{"compound": "ordered Si0.5Ge0.5O2", "space_group": "P21", "system": "+3% biaxial strain in the (001) plane", "method": "RPBE", "electron effective mass [m_e]": 0.57}
{"compound": "CoPtCu6", "space_group": "P-6m2", "system": "+0.75% biaxial strain in the (0001) plane", "method": "DFT (PBE)", "magnetic moment [Bohr magnetons per atom]": 0.2}
{"compound": "Au2AgBi", "space_group": "P-6m2", "method": "DFT (r2SCAN)", "N(E) within ~0.2 eV of E_F [states/eV per atom]": 0.399, "⟨v_F⟩ [10⁵ m/s]": 8.901}
{"compound": "HfPdNi", "space_group": "Pnma", "system": "at 10 GPa", "method": "DFT (r2SCAN)", "N(E) within ~0.4 eV of E_F [states/eV per atom]": 0.627}
{"compound": "Ni3GeSi2", "space_group": "Pmm2", "system": "-1% biaxial strain in the (001) plane", "method": "MACE-MPA-0 (machine-learned potential)", "volume [Å^3/atom]": 12}
{"compound": "EuAu5", "space_group": "P6/mmm", "method": "DFT (PBEsol)", "remark": "doubtful", "N(E) within ~0.2 eV of E_F [states/eV per atom]": 1.191}
{"compound": "Ru2PtNi2Si10", "space_group": "R3m", "method": "vdW-DF-C09", "formation energy per atom [eV per atom]": -0.4}
{"compound": "ordered ReSSe0.5Te0.5", "space_group": "P3m1", "method": "DFT (LDA)", "formation energy per atom [eV per atom]": -0.3}